Within transition-state theory on optB88-vdW//r2SCAN+rVV10, the reaction O-H* + Hf(NMe2)4 → O-Hf(NMe2)3* + HNMe2 (Hf(NMe2)4 = tetrakis(dimethylamido)hafnium) at a full inhibitor layer of benzoic acid (bound by PhCOOH + OH* → C7H5O2* + H2O; 5.0 per nm²), less one molecule per cell, on OH-terminated amorphous HfO2 (6.7 OH nm⁻²) (1.19 nm² cell, gas at 10 Pa) (remark: not checked against measurements; a higher saddle may lie on the way; a surface atom is drawn up, over an unknown barrier; an unconfirmed saddle; one patch of a glass that a learned potential made; the inhibitors move aside, over an unknown barrier; with estimated vibrations) is found to have a log10 of the first-order rate constant for reaction of the adsorbed species, in s⁻¹, at 250 °C of -16.0. The reaction O-[C3H9Si]* + Ir(MeCp)(chd) → O-Ir(chd)* + [C3H9Si]MeCp (Ir(MeCp)(chd) = (1,3-cyclohexadiene)(methylcyclopentadienyl)iridium) at a full inhibitor layer of (dimethylamino)trimethylsilane (bound by SiMe3(NMe2) + H* → SiC3H9* + C2H7N; 2.8 per nm²) on OH-terminated amorphous SiO2 (4.1 OH nm⁻²) (1.45 nm² cell, gas at 10 Pa) was studied in transition-state theory on optB88-vdW//r2SCAN+rVV10 (remark: not checked against measurements; from a constrained structure, not a true saddle; one patch of a glass that a learned potential made; the slab has a lower form; with estimated vibrations), where its log10 of the first-order rate constant for reaction of the adsorbed species, in s⁻¹, at 250 °C equals -29.6. Within r2SCAN+rVV10, tetrakis(ethylmethylamido)hafnium adsorbed on β-Si3N4(0001) with 6.0 Cl and 6.0 NH per nm² (1.50 nm² cell) (remark: not checked against measurements) is found to have a molecular adsorption energy (negative if bound) of -0.67 eV. The reaction Ru(EtCp)2 → Ru(EtCp)* + EtCp* (Ru(EtCp)2 = bis(ethylcyclopentadienyl)ruthenium) at a full inhibitor layer of 1,2,4-triazole (bound by triazole → C2H2N3* + ½ H2; 5.4 per nm²) on bare Cu(111) (1.48 nm² cell, gas at 10 Pa) was studied in transition-state theory on rev-vdW-DF2//r2SCAN+rVV10 (remark: not checked against measurements; a lower path may exist; from a constrained structure, not a true saddle; the final products' energy is unknown; the inhibitors move aside, over an unknown barrier; with estimated vibrations), where its log10 of the net rate per site in s⁻¹ at 150 °C, ignoring competing reactions equals -61.9, its log10 of the net rate per site in s⁻¹ at 250 °C, ignoring competing reactions equals -50.2 and its log10 of the net rate per site in s⁻¹ at 350 °C, ignoring competing reactions equals -42.2. Within rev-vdW-DF2//r2SCAN+rVV10, the reaction [C3H5O]* + Ru(tmm)(CO)3 → [C3H5O]Ru(tmm)(CO)2* + CO (Ru(tmm)(CO)3 = tricarbonyl(trimethylenemethane)ruthenium) at a full inhibitor layer of acetone (bound by acetone → C3H5O* + ½ H2; 3.4 per nm²) on bare TiN(100) surface (1.78 nm² cell) (remark: not checked against measurements) is found to have a reaction energy between isolated reactants and isolated products of 1.67 eV. Within r2SCAN+rVV10, H2 adsorbed on a full inhibitor layer of (dimethylamino)dimethyl(octyl)silane (bound by SiMe2(nOct)(NMe2) + H* → SiC10H23* + C2H7N; 2.7 per nm²) on OH-terminated amorphous Al2O3 (7.2 OH nm⁻²) (1.11 nm² cell) (remark: includes a surface proton's move; one patch of a glass that a learned potential made; the slab has a lower form) is found to have a shortest adsorbate–surface H–Al distance (H of the adsorbate, Al of the surface) of 2.90 Å and a Q_Bader(adsorbate) of -0.01 e. Tetrakis(dimethylamido)hafnium adsorbed on a full inhibitor layer of (dimethylamino)trimethylsilane (bound by SiMe3(NMe2) → SiC3H9* + C2H6N*; 1.1 per nm²) on Mo(110) with a (2×1) array of threefold-coordinated O adatoms at a coverage of 0.5 ML (1.82 nm² cell, gas at 10 Pa) was studied in transition-state theory on optB88-vdW//r2SCAN+rVV10 (remark: not checked against measurements; it binds more strongly between the inhibitors; rates may be too high at low temperature; with estimated vibrations), where its log10 of the fractional coverage of physisorbed or chemisorbed intact molecules in equilibrium with the gas at 250 °C, not counting reactions equals -6.0. Within optB88-vdW//r2SCAN+rVV10, bis(ethylcyclopentadienyl)ruthenium adsorbed on a full inhibitor layer of acetic acid (bound by AcOH + OH* → C2H3O2* + H2O; 4.1 per nm²), less one molecule per cell, on a-MoO3 surface (4.1 OH nm⁻²) representing the native oxide of molybdenum (1.46 nm² cell) (remark: not checked against measurements; a structure isn't fully relaxed; one patch of a glass that a learned potential made; the reference layer relaxed to a lower form) is found to have a molecular adsorption energy (negative if bound) of -1.01 eV. Within r2SCAN+rVV10, MoO2Cl2 adsorbed on a full inhibitor layer of butylphosphonic acid (bound by BuPO3H2 → PC4H10O3* + H*; 3.8 per nm²), less one molecule per cell, on bare C54-TiSi2(001) (1.57 nm² cell) (remark: the slab has a lower form) is found to have a minimum interatomic distance between Cl of the adsorbed molecule and H of the inhibitor layer of 2.11 Å, a shortest adsorbate–surface Cl–Ti distance (Cl of the adsorbate, Ti of the surface) of 2.47 Å, a minimum interatomic distance between Mo of the adsorbed molecule and O of the inhibitor layer of 1.98 Å, a Δz of the precursor's Mo from the undisturbed layer's top heavy atom, positive above it of -4.8 Å and a Q_Bader(adsorbate) of -0.44 e. WF6 adsorbed on a full inhibitor layer of acetylacetone (enol) (bound by Hacac → C5H7O2* + ½ H2; 2.7 per nm²) on clean (110) facet of W (1.48 nm² cell) was studied in transition-state theory on optB88-vdW//r2SCAN+rVV10 (remark: not checked against measurements; the adsorbed precursor is ionized, so this holds only at about one per cell; with estimated vibrations), where its Arrhenius activation energy of molecular desorption at 400 °C equals 0.69 eV, its log10(k_des/s⁻¹) for molecular desorption at 250 °C equals 8.8, its log10(k_des/s⁻¹) for molecular desorption at 400 °C equals 10.3 and its log10(k_des/s⁻¹) for molecular desorption at 550 °C equals 11.3. The reaction Ta(NMe2)5 → Ta(NMe2)4* + NMe2* (Ta(NMe2)5 = pentakis(dimethylamido)tantalum) at a full inhibitor layer of bis(dimethylamino)dimethylsilane (bound by SiMe2(NMe2)2 → SiC4H12N* + C2H6N*; 1.3 per nm²), less one molecule per cell, on pristine cubic TaN(100), distorted (1.54 nm² cell) was studied in rev-vdW-DF2//r2SCAN+rVV10 (remark: not checked against measurements; its electronic state is in doubt; the ideal slab's distortion is peculiar to this cell), where its reaction energy to the adsorbed products, relative to the separated reactants equals -1.45 eV. Within rev-vdW-DF2//r2SCAN+rVV10, the reaction C3H9Si* + H2O → C3H10OSi + H* at a full inhibitor layer of (dimethylamino)trimethylsilane (bound by SiMe3(NMe2) + H* → SiC3H9* + C2H7N; 2.8 per nm²) on wurtzite-type CoO(0001) surface with a bridging OH coverage of 5.7 nm⁻² (model of the native oxide of Co) (1.40 nm² cell) (remark: r2SCAN+rVV10 missed its lab check on layers' densities and losses; this method nearly closes the oxide's gap) is found to have a reaction energy to the adsorbed products, relative to the separated reactants of -0.14 eV, a reaction energy between isolated reactants and isolated products of 0.57 eV and an energy required to desorb the gaseous product of 0.71 eV. Within ωB97M-V//r2SCAN+rVV10, the reaction O-H* + Hf(NMe2)4 → O-Hf(NMe2)3* + HNMe2 (Hf(NMe2)4 = tetrakis(dimethylamido)hafnium) at a full inhibitor layer of (dimethylamino)trimethylsilane (bound by SiMe3(NMe2) + H* → SiC3H9* + C2H7N; 3.3 per nm²), less one molecule per cell, on Si0.5Ge0.5(100), with OH on each dimer's Si and H on its Ge, on alternate sides of the row (1.22 nm² cell) (remark: not checked against measurements; one random arrangement of the alloy) is found to have a reaction energy to the adsorbed products, relative to the separated reactants of -1.55 eV and a reaction energy between isolated reactants and isolated products of -1.55 eV. H2 adsorbed on AlN(0001), with NH2 on three in four of the top Al atoms and NH3 on the rest, carrying the product of N-H* + Ru(acac)3 → N-Ru(acac)2* + Hacac (1.00 nm² cell, gas at 10 Pa) was studied in transition-state theory on rev-vdW-DF2//r2SCAN+rVV10 (remark: not checked against measurements; the polar slab has an unscreened field; the precursor's own reaction is doubtful), where its log10 of the fractional coverage of physisorbed or chemisorbed intact molecules in equilibrium with the gas at 250 °C, not counting reactions equals -8.1. Within transition-state theory on optB88-vdW//r2SCAN+rVV10, the reaction HfCl4 → HfCl3* + Cl* at a full inhibitor layer of (dimethylamino)trimethylsilane (bound by SiMe3(NMe2) → SiC5H14N* + ½ H2; 2.2 per nm²), less one molecule per cell, on clean (10-10) facet of Ru (0.92 nm² cell, gas at 10 Pa) (remark: not checked against measurements; its electronic state is in doubt; r2SCAN+rVV10's magnetism here may be an artefact; with estimated vibrations) is found to have an Arrhenius Ea of the reaction from the adsorbed state at 250 °C of 0.25 eV, a log10 of the first-order rate constant for reaction of the adsorbed species, in s⁻¹, at 250 °C of 10.7, a decadic logarithm of the reverse reaction rate constant, k in s⁻¹, at 250 °C of 10.2 and a log10(r_fwd / s⁻¹) per site at 250 °C, reverse reaction neglected of 4.1. Within transition-state theory on r2SCAN+rVV10, the reaction Ru(tmm)(CO)3 → Ru(tmm)(CO)2* + CO (Ru(tmm)(CO)3 = tricarbonyl(trimethylenemethane)ruthenium) on 4H-SiC(0001), with one H on each top Si atom (0.98 nm² cell, gas at 10 Pa) (remark: not checked against measurements; on the hexagonally stacked one of this polytype's two terraces) is found to have an Arrhenius activation energy of the gaseous product's desorption step, 250 °C of 0.04 eV, a log10 of the pre-exponential factor for product desorption in s⁻¹ at 250 °C of 13.3 and a 250 °C desorption rate constant of the gaseous product, as log10(k/s⁻¹) of 12.9. Within optB88-vdW//r2SCAN+rVV10, (cyclopentadienyl)tris(dimethylamido)hafnium adsorbed on Si(100)-(2×1), with one OH and one H on each dimer, and every OH on the same side of the row (1.18 nm² cell) (remark: not checked against measurements) is found to have a molecular adsorption energy (negative if bound) of -1.14 eV.